When InGa5P3As3 (P3m1) (at 4.5 GPa) is calculated with DFT-LDA, the calculated bandgap energy is 0.61 eV.
When Cd2SeTe (C222) (C222 order) is calculated with r²SCAN, the formation enthalpy is -0.65 eV atom⁻¹.